DFT results

Calculations on the (010) face of La$_5$RuSn$_2$ [Pbam] (12.5-Å-thick slab) with r2SCAN yield a work function of 2.86 eV. With TM, we obtain for a (001) slab of InGaAl2O6 [C2/c] (thickness t = 5.2 Å) (remark: doubtful: it includes the strain energy of another functional's geometry) a surface energy of 1.27 J/m2.